akimotoite (MgSiO3) (R-3) by DFT (r2SCAN) → mean electron effective mass 0.41 m_e